DFT results

* C14 LaOs2: DFT-r2SCAN ΔEf -0.06 eV atom⁻¹
* RaPdI4 (space group P21/c): r2SCAN+rVV10 ΔEf -1.11 eV atom⁻¹
* NaH2P3O6F6 (space group C2/c, No. 15): r2SCAN+rVV10 ΔEf -2.38 eV atom⁻¹
* Lu2WO6 (space group P4_2/mnm, No. 136): DFT-PBE ΔEf -2.94 eV atom⁻¹
* CoMnP2O7 (space group C2, No. 5): DFT-r2SCAN ΔEf -2.16 eV atom⁻¹
* Ti5SiAs2 (space group I4/mcm, No. 140): DFT-PBEsol ΔEf -0.94 eV atom⁻¹
* VMnCo2 (space group Fm-3m, No. 225): DFT-PBE ΔEf -0.10 eV atom⁻¹
* Ca2AsH (space group R-3m): DFT-r2SCAN ΔEf -0.96 eV atom⁻¹
* Mn4Rh3Te4 (space group Amm2, No. 38): r2SCAN+rVV10 ΔEf -0.44 eV atom⁻¹
* simple hexagonal Si (space group P6/mmm): r2SCAN+rVV10 ΔEf 0.40 eV atom⁻¹
* Cs2CeGaI6 (space group Fm-3m, No. 225): r2SCAN+U ΔEf -1.48 eV atom⁻¹
* Sr2CaF6 (space group P-3m1, No. 164): DFT-r2SCAN ΔEf -4.23 eV atom⁻¹
* K2Mg(CO3)2 (space group R-3m, No. 166): PBE0 ΔEf -1.97 eV atom⁻¹
* Li2CoGe3 (space group P6_3/mmc, No. 194): DFT-r2SCAN ΔEf -0.17 eV atom⁻¹
* AgInS2 (space group I-4m2): DFT-PBE ΔEf -0.34 eV atom⁻¹
* Te4Se5 (space group P3m1, No. 156): r2SCAN+rVV10 ΔEf 0.01 eV atom⁻¹